{"compound": "Ga₅BAs₆", "space_group": "P31m", "method": "DFT-PBEsol", "formation energy referenced to the P63mc phases of BAs and GaAs [meV per atom]": 47.43}